Calculations on ZnBeSiO4 (I-4) with DFT-r2SCAN yield a theoretical band gap of 4.74 eV. With r2SCAN+rVV10, we obtain for the (01-12) surface of LiSn2Te3 (P-3m1) a surface energy of 0.35 J/m².